[PBEsol + Landauer transport] F solute occupying an interstitial site at a Σ75 (3 -4 0)/(2 -11 10) asymmetric boundary in bcc Mo, θ = 52.2°, ML-potential energy ranking 67 of 129 (1 = lowest energy), solute loading 0.67 atoms per nm² (remark: the same calculation in r2SCAN missed its lab check on pure metals' clean boundaries): excess specific resistance relative to the clean boundary = 0.059 fΩ m², ASR (area-specific resistance) = 0.966 fΩ m², mean reflection coefficient for electrons arriving from the (3 -4 0) grain = 54.3 %, mean reflection coefficient for electrons arriving from the (2 -11 10) grain = 53.7 %, area-normalized Landauer conductance = 0.5593 ×10¹⁵ S/m²